a (10-10)-oriented Zr2Ge surface (space group P-62m) (d_slab = 6.4 Å) was studied in r²SCAN, where its density of states within about 0.2 eV of the Fermi level equals 1.414 states/eV per atom.
a (001)-oriented Ti2VC2 surface (space group C2/m) (d_slab = 16.6 Å) was studied in PBEsol, where its density of states within about 0.2 eV of the Fermi level equals 0.707 states/eV per atom.